First-principles data

Within r²SCAN+rVV10, a surface N atom (bonded to 2 Si, and to C and Co of the adsorbate; 0.3 Å below the adsorbate-free surface's top heavy atom) beside intact adsorbed dicobalt hexacarbonyl tert-butylacetylene on adsorbate-free β-Si3N4(0001) (adsorption density 0.67 nm⁻²) (remark: the surface is metastable, as it has a lower form; partly dissociated, with a bond stretched by over 18%; at best metastable, as a reacted form is lower; a bond of the surface opens) is found to have a shortest bond length N-Si of 1.80 Å, a longest bond length N-Si of 1.83 Å, a bond length N-C (to the adsorbate) of 1.41 Å and a bond length N-Co (to the adsorbate) of 2.14 Å.